## ZnMgGe₂O₆ in Cm
rigid-ion Morse (force field) results
volume: 11 Å³ per atom

## ilmenite-type ZnGeO3 in R-3, (11-20) surface, 7.5 Å film
r2SCAN+D3(BJ) results
calculated smallest direct gap: 2.616 eV

## LiSrSb in Pnma, Si substituting for Sb, 1 in 8
PBE+D3 results
remark: doubtful: it includes the strain energy of another functional's geometry
substitution energy: 2.4 eV

## Sc₃B₅N₈ in Cm
DFT (PBEsol) results
remark: doubtful
mean electron mass: 1.14 electron masses

## NbVO₄(100) in P4̄2₁m, t_film = 7.1 Å
RPBE results
remark: doubtful: it includes the strain energy of another functional's geometry
surface energy: 0.7 J/m²

## RuNi in R-3m, neutral Ni vacancy, 32-atom cell, Ni-rich
r2SCAN meta-GGA results
defect formation energy: 1.8 eV

## HfTiS4 in P21212
SevenNet-l3i5 (machine-learned potential) results
shear modulus (Hill average): 35.44 GPa
Young's modulus (Hill average): 92.21 GPa
highest zone-centre vibration of the computed cell: 377.7 cm⁻¹

## half-Heusler CoVSb, Ta substituting for vanadium (Ta_V), 1 of 8 replaced
DFT (PBEsol) results
remark: doubtful
density of states within about 0.4 eV of the Fermi level: 0.952 states/eV per atom
spin polarisation near the Fermi level: 83.47 %

## Hg2STe in R3m
PET-MAD-S 1.6 (machine-learned potential) results
energy of formation: -0.2 eV per atom

## chalcopyrite copper indium sulfide(110), t_film = 3.9 Å
DFT (PBE) results
ionization potential: 5.4 eV
experiment: CuInS2 (I-42d): ionisation energy = 5.05 eV

## Nb₂TaC₃(001) in I4/mmm, t_film = 20.0 Å
DFT (PBEsol) results
work function: 3.7 eV

## MgGeBr₆ in R3, freestanding sheet, 1 ML
PBE+D3(BJ) results
cleavage energy: 0.2 J/m²

## trigonal tellurium(101̄1) in P3₁21, t_film = 8.4 Å
PBE+D3(BJ) results
remark: doubtful: it includes the strain energy of another functional's geometry
surface energy: 0.8 J/m²

## Ga4AlAs5 in R3m, Cd substituting for Ga (site 4 of 4), 1 in 16
DFT (PBE) results
lattice constant a: 4.081 Å
lattice constant c: 50.16 Å
mean distance from the doped site to its 4 nearest neighbours: 2.604 Å
change in volume per atom: 0.883 %

## Pt₂GeSi, (100)-oriented film, ~7 Å thick ({110} of the parent tetragonal lattice), outermost Ge replaced by Ti
DFT (PBEsol) results
density of states within about 0.2 eV of the Fermi level: 0.526 states/eV per atom

## AlInCdO₄ in R3m
DFT (PBE) results
elastic constant C13: 118.0 GPa
elastic constant C33: 270.6 GPa
elastic constant C44: 25.75 GPa
Poisson's ratio (Hill average): 0.380
longitudinal speed of sound in a polycrystal: 5.827 km/s
transverse speed of sound in a polycrystal: 2.560 km/s